At the LDA level, Au2Ca4Sr (P2_1/m, monoclinic) (remark: doubtful: it includes the strain energy of another functional's geometry) shows a ΔHf of -0.49 eV atom⁻¹.

According to WC, MgRbSb(100) (P4/nmm, tetragonal) (7.3 Å film) has a computed band gap of 0.51 eV.

According to AM05, Sr4SiGeO8 (Cmmm, orthorhombic) has an electron band mass of 0.44 mₑ.

According to r²SCAN, Cd incorporated on the Mg sublattice (Cd_Mg) (site 2 of 3) in Ga3InMg4Ba2 (P-4m2, tetragonal) (1 in 16) has an electronic density of states near the Fermi level (within about 0.4 eV) of 0.577 states/eV per atom.

At the r2SCAN+D3(BJ) level, As incorporated on the Sb sublattice (As_Sb) (site 1 of 3) in hexagonal Sb2Te (P-3m1, trigonal) (1 in 24) shows a lattice parameter along the a axis of 4.289 Å, a length of lattice vector c of 17.76 Å, a ⟨d⟩ from the doped site to its 3 NNs of 2.743 Å and a volume change per atom of -0.874 %.

At the EV93 level, In2Sc2S(11-20) (R-3m, rhombohedral) (5.2 Å film) shows a computed band gap of 0.00 eV.

At the HSE level, neutral Li in an interstitial position (Li_i) in Zn3CdBe3S7 (R3m, rhombohedral) (42-atom cell) shows a computed largest spacing between adjacent energy levels near the Fermi level of 2.816 eV and a computed electronic gap between occupied and empty levels of 0.000 eV.

At the r2SCAN+rVV10 level, GaIn2ScO6 (Cm, monoclinic) shows a computed largest spacing between adjacent energy levels near the Fermi level of 2.684 eV and a computed electronic gap between occupied and empty levels of 2.684 eV.

At the SevenNet-l3i5 (machine-learned potential) level, Sr4Ag3AuBi4 (P-43m) shows an incompressibility of 43 GPa.

According to SOGGA, a neutral missing As atom (v_As) (site 2 of 4) in GaIn6As7 (I-4m2, tetragonal) (28-atom cell, from the pure elements) (remark: doubtful: it includes the strain energy of another functional's geometry) has a ΔEf of 2.40 eV.

At the GGA-PBEsol level, a neutral Ga-on-Au antisite (Ga_Au) in GaZnAuTi (Pmmm, orthorhombic) (32-atom cell) shows an electronic density of states near the Fermi level (within about 0.4 eV) of 0.555 states/eV per atom.

According to AM05, Ge substituting for Si in HfNi2Si2 (I4/mmm) (1 in 18) (remark: doubtful: it includes the strain energy of another functional's geometry) has a substitution energy E_sub of 0.80 eV.

According to r2SCAN+D3(BJ)-ATM, Ru2MgGe2 (P4/mbm, tetragonal) has an electronic density of states near the Fermi level (within about 0.4 eV) of 0.351 states/eV per atom.

At the GGA-PBEsol level, SnPb4Se2Te3 (Cm, monoclinic) shows a Debye temperature (elastic) of 197.0 K.

At the GGA-PBEsol level, Mn incorporated on the Ru sublattice (Mn_Ru) (6-fold site) in Ru7Sc4Ge6 (Im-3m, cubic) (1 in 14) (remark: doubtful) shows a total spin magnetic moment of the cell of 2.287 μB.

According to r²SCAN, a neutral native Ag interstitial (Ag_i) in In4CuAg (Fmmm, orthorhombic) (24-atom cell, from the pure elements) has a ΔEf of 0.41 eV.